{"formula": "thermal ALD of Rh on Rh(111) from RhH(PF3)4, then NH3", "case": "doses: 10 Pa for 2 s then 100 Pa for 10 s, with 5 s purges", "xc": "a mean-field microkinetic model on optB88-vdW//rev-vdW-DF2 (worse than guessing on published processes)", "remark": "this model missed its lab check; self-limited growth, with solid Rh2P favoured; the precursor alone deposits more if its residues can form a compound; growth that counts as self-limited may still rise with the dose", "net growth per cycle of rhodium at a deposition temperature of 300 °C [atoms/nm²]": 2.6}
{"formula": "thermal ALD of RhSi on Si-terminated MnP-type RhSi(011) (axes b < a < c) from [RhCl(PF3)2]2, then SiCl4, then H2", "case": "doses: 10 Pa for 2 s then 100 Pa for 10 s then 100 Pa for 10 s, with 5 s purges", "xc": "a mean-field microkinetic model on rev-vdW-DF2 (worse than guessing on published processes)", "remark": "this model missed its lab check; growth from the precursor alone may be false; saturation is unsure, as dense layers rebuild the surface; no growth of RhSi; that may be false, as this functional puts deposition too far uphill", "net growth per cycle of rhodium at a deposition temperature of 100 °C [atoms/nm²]": 0.00, "net growth per cycle of silicon at a deposition temperature of 100 °C [atoms/nm²]": 0.00}